Calculated properties

Crystal & Space group & Theory & Remark & Result \\
\hline
orthorhombic Sr₂Sn₂Bi & Cmmm & r2SCAN & - & density of electronic states g(E) within roughly 0.2 eV on either side of the Fermi level 0.308 states/eV per atom \\
rhombohedral La₄Sn₃ & R3̄ & HISS & without LO-TO splitting & top zone-centre optical mode 143 cm-1 \\